DFT results

compound & symmetry & system & method & remark & calculated band gap [eV] \\
\hline
Ca5Zn4Ga & P4/mmm & - & DFT-LDA & - & 0.00 \\
SrCa$_2$MgAu$_4$(10$\bar{1}$0) & R$\bar{3}$m & film thickness 7.2 Å & r²SCAN & - & 0.00 \\
Mg$_2$YPd$_4$Al(11$\bar{2}$0) & R$\bar{3}$m & film thickness 6.8 Å & HISS & - & 0.00 \\
Sr$_2$TiPtO$_6$(100) & I4/m & film thickness 5.5 Å & GGA-PBEsol & - & 0.46 \\
Y$_3$AlSe$_2$ & - & (001) thin film, slab thickness of about 13 Å, indexed in the ordered cell, Y atoms nearest the surface replaced with Sc & HSE12s & - & 0.00 \\
HfTa$_2$Al$_2$ & - & (100) thin film, slab thickness of about 11 Å, indexed in the ordered cell, Al atoms nearest the surface replaced with Mg & HSE & - & 0.00 \\
Al4SnSiTe2 & I-4 & - & DD-r2SCANH & - & 1.59 \\
CaZnO2 & Pnma & - & HISS & - & 4.67 \\
In5NAs3Sb & R3m & (11-20) surface, 6.3 Å film & HSE & - & 1.15 \\
CaMgGe & P4/nmm & - & GW (G₀W₀@HSE06) & - & 0.62 \\
Cu$_2$HgSiS$_3$Se(010) & Cm & film thickness 3.9 Å & HSE & - & 2.24 \\
ordered GaP$_{0.5}$As$_{0.5}$ & - & (110) thin film, ≈10 Å thick, As → N substitution at the outermost As sites & HISS & doubtful: the cells may differ in a second way, such as a distortion that only some of them made, so their differences needn't come from the stated change & 1.07 \\